DFT results

| Formula | Space group | Case | Theory | Remark | E_surf [J m⁻²] | experiment |
|---|---|---|---|---|---|---|
| B19′ NiTi(010) surface | - | film thickness 6.0 Å | PET-OMat-S (machine-learned potential) | - | 2.09 | - |
| BiSb | R3m | (11-20) surface, 6.6 Å film | TPSS | doubtful: it includes the strain energy of another functional's geometry | 0.43 | - |
| C54 TiSi2 | Fddd | (001) surface, 6.4 Å film | PBEsol | - | 2.13 | - |
| Cd2SSe(11-20) surface | R-3m | film thickness 4.0 Å | PET-OMat-S (machine-learned potential) | - | 0.30 | - |
| Au2AgSn(001) surface | Cmcm | film thickness 7.4 Å | LDA | doubtful: it includes the strain energy of another functional's geometry | 0.95 | - |
| Ga2Al3As3Sb2 | Cm | (010) surface, 6.3 Å film | PBE | - | 0.59 | - |
| GaAlNP(11-20) surface | P3m1 | film thickness 8.9 Å | LDA | doubtful: it includes the strain energy of another functional's geometry | 0.57 | - |
| AlBAsSb(11-20) surface | R3m | film thickness 7.8 Å | PBE | - | 0.71 | - |
| PtCuAl4(100) surface | I422 | film thickness 6.1 Å | PET-OMat-S (machine-learned potential) | - | 1.24 | - |
| WRuN(100) surface | P4/nmm | film thickness 5.7 Å | MACE-MPA-0 (machine-learned potential) | doubtful: the cells may differ in a second way, such as a distortion that only some of them made, so their differences needn't come from the stated change | 2.27 | - |
| In4NP3(11-20) surface | R3m | film thickness 4.1 Å | SevenNet-l3i5 (machine-learned potential) | - | 0.39 | - |
| Cs2S3 | Cmc21 | (100) surface, 15.7 Å film | vdW-DF-C09 | doubtful: it includes the strain energy of another functional's geometry | 0.34 | - |
| Co2GeSi(001) surface | P2_1 | film thickness 9.1 Å | r²SCAN | doubtful: it includes the strain energy of another functional's geometry | 2.03 | - |
| SnP(110) surface | I4mm | film thickness 8.1 Å | LDA | doubtful: it includes the strain energy of another functional's geometry | 0.69 | - |
| marcasite-type OsP2(010) surface | Pnnm | film thickness 14.7 Å | PET-MAD-S 1.6 (machine-learned potential) | - | 2.22 | - |
| VSi2(001) surface | Fddd | film thickness 6.2 Å | PET-OMAD-S (machine-learned potential) | - | 2.22 | - |
| CdO(110) surface | Fm-3m | film thickness 11.7 Å | PBEsol | - | 1.37 | CdO (Fm-3m): mean surface energy = 0.5 J/m² (rough surface enthalpy from heat of dissolution of powder, heat of solution calorimetry) |
| InAl2BP4(11-20) surface | P3m1 | film thickness 9.4 Å | PET-MAD-S 1.6+D3(BJ) (machine-learned potential) | - | 0.59 | - |
| TlBiS2(11-20) surface | R-3m | film thickness 4.1 Å | rSCAN | doubtful: it includes the strain energy of another functional's geometry | 0.20 | - |
| TaNbN2 | P-6m2 | (11-20) surface, 5.8 Å film | PET-OMAD-S (machine-learned potential) | - | 2.90 | - |
| HfZrN2(11-20) surface | P-6m2 | film thickness 9.4 Å | vdW-DF-C09 | doubtful: it includes the strain energy of another functional's geometry | 3.20 | - |
| θ-TaN(11-20) surface | P-6m2 | film thickness 7.3 Å | PBEsol | - | 3.45 | - |
| CaFe2PAs(100) surface | I4mm | film thickness 7.8 Å | PBE | doubtful | 1.63 | - |
| MnFePdSi(110) surface | F-43m | film thickness 4.1 Å | PET-OMat-S (machine-learned potential) | - | 1.44 | - |
| orthorhombic MgSiN2(010) surface | - | film thickness 16.2 Å | rev-vdW-DF2 | doubtful: it includes the strain energy of another functional's geometry | 2.27 | - |
| Si3C2Ge | I-4m2 | (100) surface, 4.9 Å film | MACE-MPA-0 (machine-learned potential) | - | 1.48 | - |
| GeSiCSn | P3m1 | (11-20) surface, 3.7 Å film | PBEsol | - | 0.85 | - |
| δ′-NbN | P63/mmc | (10-10) surface, 10.2 Å film | r²SCAN | - | 2.45 | - |
| Ni2PAsS2 | P21 | (001) surface, 16.9 Å film | PBE | - | 0.40 | - |
| rock-salt MgTe(110) surface | - | film thickness 12.5 Å | r²SCAN | - | 0.53 | - |
| MoPt2-type VNi2(001) surface | - | film thickness 11.1 Å | MACE-MPA-0 (machine-learned potential) | - | 2.64 | - |
| PdNi(100) surface | C2/m | film thickness 17.1 Å | MEAM (force field) | - | 1.47 | - |